First-principles data

Al<sub>2</sub>Ca (space group Fd-3m, No. 227) by PBEsol + defect scattering theory (remark: not checked against measurements; this defect holds the excess only below a site fraction of about 4e-09 at 400 °C) → residual resistivity per at.% of excess Ca (dilute limit, with Al vacancy as the compensating defect) 47.4 μΩ cm